{"compound": "rhombohedral antimony telluride", "system": "Zn dopant on a Sb site", "method": "r2SCAN+rVV10", "d_min(Zn–Te), q = -1 [angstrom]": 2.64, "off-center displacement of Zn (charge state -1) [angstrom]": 0.63}
{"compound": "α-GeTe", "space_group": "R3m", "system": "Zn on Ge's site", "method": "DD-RSH-CAM", "d_min(Zn–Te), q = 0 [angstrom]": 2.69, "off-center displacement of Zn (charge state 0) [angstrom]": 0.45}
{"compound": "α-arsenic telluride", "system": "Zn dopant on an As site, 4i Wyckoff site, 6 Te neighbours, mean distance 2.88 Å", "method": "r2SCAN+rVV10", "d_min(Zn–Te), q = +1 [angstrom]": 2.56, "off-center displacement of Zn (charge state +1) [angstrom]": 0.88, "d_min(Zn–Te), q = -1 [angstrom]": 2.61, "off-center displacement of Zn (charge state -1) [angstrom]": 0.71}